DFT results

Formula  Functional  Remark  log10 of the rate constant of the forward reaction in s⁻¹ at 200 °C  log10 of the rate constant of the forward reaction in s⁻¹ at 300 °C  log10 of the rate constant of the forward reaction in s⁻¹ at 400 °C
the reaction Cu(C2H4)* → Cu* + C2H4* on Al-terminated θ-CuAl2(001)  harmonic transition-state theory on optB88-vdW//rev-vdW-DF2  the same calculation in rev-vdW-DF2 missed its lab check on barriers  10.9  11.0  11.1